First-principles data

According to r²SCAN+rVV10, R3̄m Bi(0001)/Fm3̄m PbSe(111) (remark: this method failed a lab check: work of separation) has a work of separation W_sep of 0.37 J/m2.
At the r²SCAN+rVV10 with HSE06 band edges level, PtSSe/HfSe₂ bilayer (remark: this method failed a lab check: barrier for holes) shows a ΔEv (bottom layer relative to the top layer) of 0.151 eV.
At the r²SCAN+rVV10 level, Fd3̄m LuIr₂(110)/Pnma CaTiO₃(100) (remark: this method failed a lab check: work of separation) shows a work of separation W_sep of 2.78 J/m2.
At the r²SCAN+rVV10 level, I4/mmm SrGa4(112) on P63/mmc PtSn(10-11) shows a work of separation W_sep of 2.16 J/m2, a minimum interfacial distance of 2.36 Å and a contact potential difference Φ(film) − Φ(substrate) of -1.08 eV.